DFT results

When a random alloy of Sr0.167Ba1.833Ti6O13 (space group C2/m) is calculated with HSE06, the theoretical band gap is 1.4 eV.

We ran HSE06 on molybdenum substituting for tantalum in hexagonal perovskite Ba5O15Ta4 (Wyckoff site 2c, atomic coordinates 0, 0, 0.31) and found that its transition level above valence band (+1/0) is 3.39 eV, its transition level below conduction band (+1/0) is 1.14 eV, its transition level above valence band (0/-1) is 4.22 eV and its transition level below conduction band (0/-1) is 0.31 eV.